First-principles data

Ni2GaGe (P21/m) was studied in r2SCAN+rVV10, where its heat of formation equals -0.29 eV per atom. Within DFT (r2SCAN), Bi3FeO6 (Cmc21, no. 36) is found to have a heat of formation of -1.32 eV per atom. Within DFT (r2SCAN), cubic perovskite AgMgF3 is found to have a heat of formation of -2.76 eV per atom. β-scandium oxyhydroxide was studied in r2SCAN+rVV10, where its heat of formation equals -2.85 eV per atom. Experiment gives ScO(OH) (orthorhombic) a formation enthalpy of -1093.3 kJ/mol (298 K). strontium nitride (Ia-3, no. 206) was studied in DFT (r2SCAN), where its heat of formation equals -0.66 eV per atom. Experiment gives Sr3N2 (phase not stated) a formation enthalpy of -93.5 kcal/mol (298 K). In2V2O7 (Cm, no. 8) was studied in hybrid DFT (HSE06), where its heat of formation equals -2.15 eV per atom. La3MnBi5 (P63/mcm, no. 193) was studied in DFT (r2SCAN), where its heat of formation equals -0.83 eV per atom. Zr4Zn2O (C2/m, no. 12) was studied in DFT (r2SCAN), where its heat of formation equals -1.02 eV per atom. Within DFT (r2SCAN), CaCo2H6 (Pmma, no. 51) is found to have a heat of formation of -0.24 eV per atom. Within DFT (r2SCAN), Zr2Ir3Si5 (Ibam) is found to have a heat of formation of -0.90 eV per atom. Within DFT (r2SCAN), D022 TaGa3 is found to have a heat of formation of -0.20 eV per atom. Within r2SCAN+rVV10, Rb2SnAs2Se6 (P-3, no. 147) is found to have a heat of formation of -0.67 eV per atom. Within DFT (r2SCAN), NaCl-type strontium oxide is found to have a heat of formation of -2.98 eV per atom. Measurements on it find a formation enthalpy of -592 kJ/mol (298 K). Zn2Ge2Sb3P (C2, no. 5) was studied in DFT (r2SCAN), where its heat of formation equals -0.09 eV per atom. Zr3ZnS (Cmcm) was studied in DFT (r2SCAN), where its heat of formation equals -0.88 eV per atom. Within DFT (r2SCAN), CeNi6Zn6 (Immm, no. 71) is found to have a heat of formation of -0.26 eV per atom. Within DFT (r2SCAN), Mg2AgCd8 (P4/mmm, no. 123) is found to have a heat of formation of -0.04 eV per atom. Within DFT (r2SCAN), CaB2C6 (Cmmm) is found to have a heat of formation of -0.22 eV per atom. Within DFT (r2SCAN), CuBe2GaS4 (I-42m) is found to have a heat of formation of -0.94 eV per atom. Mg5Te4S (Immm, no. 71) was studied in DFT (r2SCAN), where its heat of formation equals -1.08 eV per atom. brownmillerite-type Sr2In2O5 was studied in hybrid DFT (HSE06), where its heat of formation equals -2.15 eV per atom. Within r2SCAN+U, Na3Fe(BO3)2 (P21/c, no. 14) is found to have a heat of formation of -2.25 eV per atom. Within DFT (r2SCAN), BeAl2SiN4 (Pc) is found to have a heat of formation of -1.50 eV per atom. FeNiSb4 (P21, no. 4) (NM calculation) was studied in DFT (r2SCAN), where its heat of formation equals -0.02 eV per atom.